First-principles data

Co substituting for Ru at the Σ5 (210)[001] symmetric tilt grain boundary in CsCl-type RuAl, 2.51 solute atoms per nm²; r²SCAN; minimum Co-Al distance 2.40 Å; minimum Co-Ru distance 2.48 Å; nearest-neighbour Co–Co spacing (minimum) 2.98 Å; additional expansion perpendicular to the boundary plane vs. the clean boundary -0.06 Å; moment on the Co solute atom 2.13 μ_B